rMGGAC predicts that ZnAg3 [Fm-3m, no. 225] has a density of states within about 0.2 eV of the Fermi energy of 0.269 states/eV per atom and a ⟨vF⟩ of 13.79 10⁵ m/s.
PBEsol+SOC gives MnNiGe [P63/mmc] a density of states within about 0.2 eV of the Fermi energy of 0.663 states/eV per atom, a maximum local spin moment of 2.584 μB and a maximum absolute local orbital moment of 0.012 μB.
HSE06 gives Ga2MoTi3 [Cmmm, no. 65] a density of states within about 0.2 eV of the Fermi energy of 0.235 states/eV per atom, a Hill shear modulus of 76.55 GPa, a Young's modulus (Voigt–Reuss–Hill average) of 197.0 GPa, a Poisson's ratio νH in the Hill approximation of 0.287, a vL (polycrystal) of 6.154 km s⁻¹ and a speed of sound (shear waves, polycrystal) of 3.365 km s⁻¹.
r2SCAN+SOC predicts that IrCuMo4WTa [Pmm2, no. 25] (remark: doubtful: the average over energy may be far from the value at the Fermi level itself, and can even change the other way) has a density of states within about 0.2 eV of the Fermi energy of 1.031 states/eV per atom.
HSE06 gives RhOsLa2Si4 [Amm2, no. 38] a density of states within about 0.2 eV of the Fermi energy of 0.300 states/eV per atom.
r2SCAN gives Al4Au3Co [P-3m1, no. 164] (using the CoAu3Sn4 cell parameters) a density of states within about 0.2 eV of the Fermi energy of 0.548 states/eV per atom.
optB88-vdW gives PdSe2 [Pnnm] a density of states within about 0.2 eV of the Fermi energy of 0.556 states/eV per atom.
PBEsol predicts that PbPd2 [P6_3/mmc, no. 194] has a density of states within about 0.2 eV of the Fermi energy of 0.478 states/eV per atom.
PBEsol predicts that NbMo2Ni [R-3m] has a density of states within about 0.2 eV of the Fermi energy of 0.952 states/eV per atom and a ⟨vF⟩ of 4.108 10⁵ m/s.
r2SCAN predicts that Cu2IrCoHf2Sc2 [P-4m2, no. 115] (+1.5% isotropic strain within the (100) plane) has a density of states within about 0.2 eV of the Fermi energy of 0.675 states/eV per atom, an E_strain of 4.875 meV per atom and an average in-plane stress (σxx + σyy)/2 (tensile > 0) of 3.197 GPa.
vdW-DF3-opt1 predicts that PtRuMoNb [F-43m, no. 216] has a density of states within about 0.2 eV of the Fermi energy of 1.119 states/eV per atom and a ⟨vF⟩ of 3.213 10⁵ m/s.
AM05 predicts that SnFe3 [P6_3/mmc, no. 194] (ε_[1-100] = +1%, uniaxial) has a density of states within about 0.2 eV of the Fermi energy of 0.682 states/eV per atom, a spin polarisation of the electronic states near the Fermi level of -9.15 % and a maximum local spin moment of 2.224 μB. In experiments on unstrained SnFe3 (D0_19, P63/mmc), the ordered moment is 2.27 μB (for Fe, 77 K).
PBEsol predicts that In2CoIr [P4/mmm, no. 123] has a density of states within about 0.2 eV of the Fermi energy of 0.388 states/eV per atom, a ⟨vF⟩ of 4.835 10⁵ m/s, a spin polarisation of the electronic states near the Fermi level of 16.36 % and a maximum local spin moment of 0.620 μB.
v2-sregTM gives AlGaSc6 [P-6m2, no. 187] a density of states within about 0.2 eV of the Fermi energy of 1.607 states/eV per atom.
GFN1-xTB (tight binding) gives GeSiC [P-3m1, no. 164] (-3.6% isotropic strain within the (0001) plane) a density of states within about 0.2 eV of the Fermi energy of 0.257 states/eV per atom, an E_strain of 42.31 meV per atom and an average in-plane stress (σxx + σyy)/2 (tensile > 0) of -9.335 GPa.
PBEsol+SOC gives AlTlRh4Sc2 [P4/mmm, no. 123] a density of states within about 0.2 eV of the Fermi energy of 0.225 states/eV per atom.